Calculated properties

skutterudite cobalt triarsenide, at the r2SCAN geometry
functional: G0W0 and the Wannier-Mott model, for the lowest exciton, which may be dark or indirect
remark: with the binding by the Wannier–Mott model
theoretical opt. band gap: 0.34 eV
observed: band gap = 0.18 eV (skutterudite, polycrystal, hot-pressed, thermal gap from resistivity)

monoclinic CoIrNi (C2/m)
functional: r²SCAN
principal component of the electric field gradient at the cobalt site: -1.89 ×10²¹ V/m²

monoclinic MnO₈Se₂ (C2/m), T = 300 K
functional: r2SCAN+rVV10
ω at 50% κph accumulation: 83 cm^-1

tetragonal AlMnPdRh (I4̄m2)
functional: r2SCAN + spin-orbit coupling
magnetic anisotropy constant K: -0.061 MJ/m³
magnetocrystalline anisotropy energy: -0.021 meV per magnetic atom

anti-bixbyite trimagnesium diarsenide, T = 300 K
functional: r²SCAN
ω at 50% κph accumulation (100 nm grains): 55 cm^-1
ω at 90% κph accumulation (100 nm grains): 123 cm^-1

tetragonal AlCu₂InSe₄ (I4̄2m)
functional: r²SCAN
hole effective mass including the polaron correction: 0.74 m0

orthorhombic AgIrLa₃ (Pnma), 193Ir Mössbauer parameters
functional: r²SCAN
Ir Mössbauer ΔEQ: 5.96 mm/s
principal component of the electric field gradient at the iridium site: 38.5 ×10²¹ V/m²
iridium electric field gradient (EFG) asymmetry parameter: 0.15

monoclinic Cu₂S₂Se₂SiZn (C2)
functional: GW (G₀W₀@r2SCAN)
theoretical electronic band gap: 2.12 eV